Compound; Symmetry; System; Functional; Result
PtCu6; R-3; -; MS0; calculated band gap 0.00 eV
rhombohedral ordered InAs0.375Sb0.625; R3m; neutral In vacancy (site 6 of 8), 48-atom cell, from the pure elements; r2SCAN; defect formation energy 2.65 eV
tetragonal TiAl2; I4/mmm; -; LDA; density of states within about 0.4 eV of the Fermi level 0.657 states/eV per atom
SbTe5; P2/m; -; rVV10; density of states within about 0.4 eV of the Fermi level 0.452 states/eV per atom